## ordered P₂Se₀.₂₅S₀.₇₅ (P1)
r2SCAN+D3(BJ) results
E_f: -0.05 eV/atom

## ScIn₂N₃ (P-3m1)
r2SCAN+rVV10 results
E_f: -0.78 eV/atom

## CaAgSb (F-43m)
PBEsol results
E_f: -0.66 eV/atom

## La₂MnO₄ (I4/mmm)
HSE06 results
remark: not the ground state
E_f: -2.99 eV/atom

## AlIn2Ga2As5 (Cm)
PET-OMAD-S (machine-learned potential) results
E_f: -0.28 eV/atom

## CsCdSb (P6₃/mmc)
PBEsol+D3(BJ) results
E_f: -0.35 eV/atom

## Ag₂AuTlTiS₄ (P-42m)
LDA results
remark: doubtful: it includes the strain energy of another functional's geometry
E_f: -0.52 eV/atom

## Ba₃Zr₂PbO₉ (P-3m1)
HSE06 results
E_f: -2.85 eV/atom

## Rb₃ScCl₆ (R-3)
r²SCAN results
E_f: -2.37 eV/atom

## PdAl4Si (P4/mmm)
HSE06 results
E_f: -0.36 eV/atom

## ScPdGa₅ (P4/mmm)
MS1 results
E_f: -0.55 eV/atom

## Ca2LaSe3 (Immm)
MS-PBEl results
E_f: -2.00 eV/atom

## ZnSbSe2S (P-1)
r2SCAN+D4 results
E_f: -0.27 eV/atom

## Y₃S₂ (R-3m)
rev-vdW-DF2 results
E_f: -1.79 eV/atom

## VTaO₄ (I4₁md)
PBEsol results
E_f: -2.66 eV/atom

## MoFeCoPb (F-43m)
r2SCAN-L results
E_f: 0.50 eV/atom